Simulation summary

compound, space group, case, method, remark, electron effective mass [electron masses]
cadmium metagermanate (CdGeO3), "R-3c, No. 167", -1% biaxial strain parallel to (0001), WC, -, 0.18
HfSn3O8, "Pmm2, No. 25", -, vdW-DF-cx, -, 0.21
SnGe2O6, "C2, No. 5", -2% biaxial strain parallel to (010), GGA-PBE, -, 0.40
GaAlB2N4, Pmm2, -, PBE+rVV10L, -, 0.50
CdInAlO4, R3m, -0.8% biaxial strain in the (11-20) plane, revPBE+D3, -, 0.24
HfZrS4, -, "2D form, in the unit cell of HfTiS4", r²SCAN, doubtful, 0.38
In4Se3S, "P3m1, No. 156", -, PBEsol+D3, doubtful: the gap is so narrow that the bands may be inverted, 0.06
InSc5N6, "P-6m2, No. 187", -, r²SCAN, -, 0.63